Computed values

1. Co<sub>8</sub>Mn<sub>4</sub>SiSn<sub>3</sub> (No. 166), lattice fixed to that of Mn<sub>4</sub>Co<sub>8</sub>Ge<sub>3</sub>Si: DFT (PBEsol) total magnetic moment per atom 1.25 Bohr magnetons per atom
2. Co<sub>2</sub>FeS<sub>4</sub> (No. 12): DFT-LDA total magnetic moment per atom 0.14 Bohr magnetons per atom
3. HfTiMoS6 (R3): DFT-LDA total magnetic moment per atom 0.00 Bohr magnetons per atom
4. AlMn (No. 221), under biaxial strain of +1.6% in the (001) plane: DFT (PBEsol) total magnetic moment per atom 0.93 Bohr magnetons per atom
5. AlNi<sub>9</sub>Sn<sub>2</sub> (No. 123), lattice fixed to that of Pt<sub>9</sub>AlSn<sub>2</sub>: DFT (PBEsol) total magnetic moment per atom 0.08 Bohr magnetons per atom
6. CeFS (No. 129): DFT-LDA total magnetic moment per atom 0.29 Bohr magnetons per atom
7. Co<sub>4</sub>Cu<sub>3</sub>Ru (No. 8): DFT (PBEsol) total magnetic moment per atom 0.84 Bohr magnetons per atom
8. DyLi<sub>3</sub> (No. 225), lattice fixed to that of Mg<sub>3</sub>Dy: DFT (PBEsol) total magnetic moment per atom 1.22 Bohr magnetons per atom
9. Co<sub>5</sub>NiPt<sub>2</sub> (No. 160): WC total magnetic moment per atom 1.22 Bohr magnetons per atom
10. NiO<sub>2</sub>Rb<sub>3</sub> (No. 136), ferromagnetic order: r2SCAN meta-GGA total magnetic moment per atom 0.17 Bohr magnetons per atom
11. InNiO<sub>6</sub>Sc<sub>2</sub> (No. 146): r2SCAN+rVV10 total magnetic moment per atom 0.10 Bohr magnetons per atom
12. Hf3TiFe8 (R3m): r2SCAN meta-GGA (remark: doubtful) total magnetic moment per atom 1.20 Bohr magnetons per atom
13. CoFe<sub>5</sub>Ni<sub>3</sub>Pt (No. 99), under biaxial strain of +0.8% in the (001) plane: r2SCAN meta-GGA total magnetic moment per atom 1.93 Bohr magnetons per atom
14. BiCrPt<sub>6</sub> (No. 123): DFT (PBEsol) total magnetic moment per atom 0.44 Bohr magnetons per atom
15. N<sub>4</sub>Nb<sub>2</sub>VZr (No. 10), (001)-layered antiferromagnetic order: r2SCAN meta-GGA total magnetic moment per atom 0.00 Bohr magnetons per atom
16. Mn<sub>3</sub>Si (No. 225), uniaxial strain ∥ [111]: +1%: DFT (PBEsol) (remark: doubtful) total magnetic moment per atom 0.27 Bohr magnetons per atom
17. Fe4Co6Pd5Pt (P-1): r2SCAN meta-GGA total magnetic moment per atom 1.59 Bohr magnetons per atom
18. C<sub>10</sub>H<sub>6</sub>Br<sub>2</sub>CuI<sub>4</sub>N<sub>2</sub> (No. 2): rVV10 total magnetic moment per atom 0.04 Bohr magnetons per atom
19. VSe2 (R3m), at 0.5 GPa: rev-vdW-DF2 total magnetic moment per atom 0.27 Bohr magnetons per atom
20. S<sub>2</sub>Se<sub>4</sub>TaTe<sub>2</sub>V<sub>3</sub> (No. 156): rev-vdW-DF2 total magnetic moment per atom 0.19 Bohr magnetons per atom
21. GdRbS<sub>2</sub> (No. 194): HLE17 total magnetic moment per atom 1.75 Bohr magnetons per atom
22. CuNi<sub>2</sub>Sn (No. 123), lattice fixed to that of Pd<sub>2</sub>CuSn: HSE06 hybrid DFT total magnetic moment per atom 0.26 Bohr magnetons per atom
23. Sr2CrTaO6 (Fm-3m), spins alternating (111) planes: HLE17 total magnetic moment per atom 0.00 Bohr magnetons per atom
24. Ba2RuCoO6 (Fm-3m): r2SCAN meta-GGA total magnetic moment per atom 0.67 Bohr magnetons per atom